DFT results

| formula | symmetry | functional | result |
|---|---|---|---|
| Cd2MgS3 | P3m1 | GW (G0W0@LDA) | calculated band-gap energy 2.7 eV |
| Co3Ni2 | C2/m | MACE-MPA-0 (machine-learned potential) | volume 11 Å^3/atom |